First-principles data

According to HSE06 hybrid DFT, interstitial N in alpha-quartz SiO2 (P3221) (charge -2, spin 1/2, about C1 symmetry, nucleus: O with 2 Si at 1.60 Å, 2.87 Å from the atom with the most spin) (remark: this charge is never the stable one) has an isotropic part of the ¹⁷O hyperfine tensor of -3.53 MHz, a uniaxial hyperfine constant b of the oxygen-17 nucleus (A∥ = a + 2b) of -1.29 MHz, an eQV_zz/h at the ¹⁷O nucleus of -5.73 MHz, a ηQ of 0.22, a net unpaired spin inside the atomic Voronoi polyhedron of 0.008 electrons and a Np↑ − Np↓ in the atom's PAW sphere of 0.004 electrons. At the PBEsol on HSE06 geometries level, O-site As (As_O) in wurtzite zinc monoxide (charge +1, spin 1, about C1 symmetry, nucleus: O with 4 Zn at 1.92 to 1.99 Å, 3.31 Å from the atom with the most spin) shows an isotropic part of the ¹⁷O hyperfine tensor of -6.16 MHz, a uniaxial hyperfine constant b of the oxygen-17 nucleus (A∥ = a + 2b) of -4.36 MHz, an eQV_zz/h at the ¹⁷O nucleus of -1.03 MHz and a net unpaired spin inside the atomic Voronoi polyhedron of 0.053 electrons. According to r2SCAN on HSE06 geometries, the complex formed by a Hf vacancy and an O vacancy (V_Hf–V_O) in monoclinic hafnium(IV) oxide (P2_1/c) (charge -3, spin 1/2, on the O site with 3 Hf at a mean 2.08 Å, about C1 symmetry, nucleus: O with 4 Hf at 2.15 to 2.23 Å, 2.23 Å from the atom with the most spin) (remark: in a test radical the isotropic part was over 25% off the all-electron value) has an isotropic part of the ¹⁷O hyperfine tensor of -10.1 MHz and a uniaxial hyperfine constant b of the oxygen-17 nucleus (A∥ = a + 2b) of -1.67 MHz. At the PBEsol on HSE06 geometries level, the complex formed by Al-site C and an Al vacancy (C_Al–V_Al) in alpha-aluminum(III) oxide (R-3c) (charge +2, spin 2, about C1 symmetry, nucleus: O with 4 Al at 1.86 to 2.06 Å, 2.41 Å from the atom with the most spin) (remark: the ground state is unsure) shows an isotropic part of the ¹⁷O hyperfine tensor of -4.28 MHz, a uniaxial hyperfine constant b of the oxygen-17 nucleus (A∥ = a + 2b) of -7.46 MHz, an eQV_zz/h at the ¹⁷O nucleus of -1.33 MHz and a net unpaired spin inside the atomic Voronoi polyhedron of 0.194 electrons. According to r2SCAN on HSE06 geometries, the complex formed by Zn on the Ga site and Zn on the Ga site (Zn_Ga–Zn_Ga) in indium gallium zinc oxide (InGaZnO4) (P2/m) (Ga and Zn ordered in rows, charge 0, spin 1, about C2h symmetry, nucleus: O with 1 Zn at 1.93 Å and 3 In at 2.17 to 2.20 Å, 2.92 Å from the atom with the most spin, mean of 2 alike) (remark: in a test radical the isotropic part was over 25% off the all-electron value) has an isotropic part of the ¹⁷O hyperfine tensor of -5.43 MHz and a uniaxial hyperfine constant b of the oxygen-17 nucleus (A∥ = a + 2b) of -5.24 MHz.